Simulation summary

rev-vdW-DF2 run on reaction H2* → 2 H* on Si-terminated MnP-type RhSi(011) (axes b < a < c) precovered with 12.6 Si per nm², simulation cell of 1.58 nm² in the surface plane (remark: the search may have missed a lower arrangement of the layer) finished: H-H distance in the transition state (breaking bond) = 1.00 Å, magnitude of the transition state's imaginary frequency (rigid slab) = 876 cm-1, net Bader charge on the adsorbate in the transition state = -0.32 e, zero-point correction to the forward barrier = -0.02 eV
rev-vdW-DF2 run on reaction H2* + Cl* → HCl* + H* on Al/Cu-terminated θ-CuAl2(101) finished: H-H distance in the transition state (breaking bond) = 1.15 Å, H-Cl distance in the transition state (forming bond) = 1.49 Å, magnitude of the transition state's imaginary frequency (rigid slab) = 570 cm-1, net Bader charge on the adsorbate in the transition state = -0.76 e, zero-point correction to the forward barrier = -0.04 eV